compound  space group  method  remark  formation energy referenced to the P21/c phases of CoSbS and CoSbTe [meV/atom]
triclinic Co4Sb4TeS3  P1, #1  OFR2  doubtful: it includes the strain energy of another functional's geometry  48.22